Computed values

| Compound | Space group | Case | experiment | Theory | Remark | Result |
|---|---|---|---|---|---|---|
| S (sulfur) | C2/c, No. 15 | - | - | r²SCAN+D3(BJ) | - | electron effective mass 1.38 electron masses |
| ZrFe6Ge4Si2 | P6/mmm | - | - | LDA | doubtful | magnetic moment 0.0 μB per atom |
| MgCs2Si | Cmcm, No. 63 | - | - | PBEsol | - | hole mass (harmonic mean over directions) 0.628 m_e |
| Zn7Ni | Fm-3m, No. 225 | (111) in-plane biaxial strain of -3.6%, no out-of-plane cell relaxation | - | r²SCAN-L | - | density of states within about 0.2 eV of the Fermi level 0.246 states/eV per atom |
| PbPd2Sc2 | P4/mbm, No. 127 | ε_biax = -1.5% in the (110) plane | - | PBEsol | - | volume 19 Å³ per atom |
| CuFePb | P4/nmm | - | - | HSE06 | - | magnetic moment 0.9 μB per atom |
| ordered Cs2KSb0.5P0.5 | P-6m2, No. 187 | - | - | SCAN | - | volume 46 Å³ per atom |
| ZrCo2Si2 | I4/mmm, No. 139 | ε_biax = -1.5% in the (100) plane | - | PBEsol | - | volume 13 Å³ per atom |
| SnTe (tin telluride) | F-43m, No. 216 | - | SnTe (Fm-3m): formation enthalpy = -60.7 kJ/mol (298 K) | SCAN | doubtful: it includes the strain energy of another functional's geometry | formation energy 0.1 eV per atom |
| BiCu2SbS2F4 | Amm2, No. 38 | - | - | B3PW91 | - | onset of strong absorption (10 per μm) 3.854 eV; reflectance at 589 nm 16.35 %; refractive index at 589 nm 2.358; extinction coefficient at 589 nm 0.000; refractive index at 193 nm 2.254; extinction coefficient at 193 nm 1.119 |
| SiH8 | I-4m2 | at 0.5 GPa | - | HSE06+D3 | - | lattice constant a 5.165 Å; lattice constant c 7.173 Å; density 0.627 g/cm³; mean distance to the nearest neighbour 1.154 Å; shortest distance from Si to its first shell of neighbours 1.481 Å; longest distance from Si to its first shell of neighbours 1.481 Å |
| Ga4FeMn3Co8 | Pm-3m, No. 221 | - | - | WC | - | magnetic moment 1.1 μB per atom |
| AgLuLa2 | I4/mmm, No. 139 | - | - | MACE-MPA-0 (machine-learned potential) | - | bulk modulus 33 GPa |
| MgZnLa2In2 | Cmme | - | - | r2SCAN | - | volume 28 Å³ per atom |
| AlTlRh4Sc2 | P4/mmm, No. 123 | - | - | PBEsol+DMFT | - | largest lasting moment of a d shell in the paramagnet 0.028 μB; largest instantaneous moment of a d shell 1.164 μB; mass enhancement of the quasiparticles 1.061 |
| Ga5PtZr3 | P-62m, No. 189 | - | - | r2SCAN | - | volume 17 Å³ per atom |